Calculated properties

Calculations on the etch step (*O)Si(OH)3 + H2O(g) → *OH + Si(OH)4(g) (H2O breaking the last Si-O back bond, with a neighbouring group of the surface as the proton's relay; once the site has reacted with 2 H2O) on amorphous SiO2 surface bearing 4.1 OH per square nanometer (four-coordinate Si site, Si-O = 1.62/1.63/1.63/1.63 Å in the initial state, 1.63 Å bond dissociates, 1.45 nm² periodic cell) with HSE06-D3(BJ)//r²SCAN+rVV10 with a CCSD(T) cluster correction (remark: r2SCAN+rVV10 missed its lab check on barriers; one patch of a glass that a learned potential made; one site of one small amorphous model; the surface is metastable, as it has a lower form) yield an E_act (adsorbed reactants → TS) of 1.90 eV, a transition-state energy relative to the separated reactants of 1.22 eV and a backward activation energy E_a,b (adsorbed products as reference) of 1.31 eV.

With r²SCAN+rVV10, we obtain for the etch step (*Si)(*SiH)SiF2 + HF(g) + H2O(g) → (*Si)SiF3 + *SiH2 + H2O(g) (HF breaking the Si-Si chain bond, with H2O as the proton's relay; once the site has reacted with 1 HF) on hydrogen-terminated silicon (110) with one Si-H bond per top-layer atom (1.25 nm² surface cell) (remark: this method missed its lab check on barriers; a lower path may exist) an E_act (adsorbed reactants → TS) of 1.22 eV, a transition-state energy relative to the separated reactants of 0.38 eV and a backward activation energy E_a,b (adsorbed products as reference) of 1.39 eV.